Calculated properties

compound; space group; system; theory; result
akermanite dicalcium magnesium disilicate(101) surface; -; -; r²SCAN; surface energy σ 1.01 J/m2
InAlS₃; P6₁; -; r2SCAN+rVV10; "electron DOS mass 1.16 m0; DOS effective mass md* for holes 8.19 m0; smallest vertical gap to the next band up among states near the conduction band edge 0.12 eV; minimum directional electron effective mass 0.75 m0; electron effective mass in the heaviest direction 0.78 m0; splitting between the spin-up and spin-down conduction band minima 0.00 eV"
alpha-stannous tungstate; -; Siᵢ center; the study of a defect (r2SCAN, against HSE06's band edges); "E_f(defect) at EF = (EV + EC)/2 for the most favorable chemical potentials 1.40 eV; formation energy of the interstitial with the Fermi level at midgap, referenced to the pure element -2.06 eV"
In₃₁WTe₁₆S₃₂; Cm; -; r2SCAN+rVV10; K0 20 GPa
TiMoB(010) surface; Cmcm; -; RPBE; RPBE ΔE_ads(*H) -0.61 eV
wolframite-type manganese molybdate; P2/c; -; HSE; "calculated min. direct gap 2.36 eV; calculated band gap with SOC 2.25 eV"
Bi₂MgMnO₆; R3; metal: Al; r2SCAN+U; "cathodic limit vs. Al 2.05 V; gravimetric aluminum storage capacity in the initial reduction step 68 mAh/g"
B11 TiAg; P4/nmm; -; r²SCAN; total magnetic moment per atom 0.00 μB/atom
barium metaniobate(100) surface; Pmma; -; r²SCAN; valence band maximum below the vacuum level 6.08 eV
Zr2TcIn; Fm-3m; -; r2SCAN+rVV10; formation energy per atom -0.31 eV atom⁻¹
MgZr₂N₃; C2/m; Vac_N⁰ center; r²SCAN; total magnetic moment change ΔM upon vacancy formation 0.00 μB
Ce₅Si₃(10-12) surface; P6₃/mcm; -; r²SCAN; WF 3.04 eV